| Formula | Space group | Functional | Result |
|---|---|---|---|
| tetragonal MgTi$_2$Rh$_5$B$_2$ | P4/mbm | r²SCAN | mean Bader charge on magnesium atoms 1.58 e; mean Bader charge on titanium atoms 1.54 e; mean Bader charge on rhodium atoms -0.92 e; mean Bader charge on boron atoms -0.03 e |
| monoclinic Rb$_3$SrCe$_2$O$_6$ | C2/m | r²SCAN+U | plasma frequency 0.23 eV; square root of the mean-square Fermi velocity 0.22 ×10⁵ m/s; λ × ρ$_0$ 207 ×10⁻¹⁶ Ω m²; plasma frequency along the direction where it is lowest 0.07 eV; maximum plasma energy ħω_p 0.29 eV; best-axis ρλ 141 ×10⁻¹⁶ Ω m² |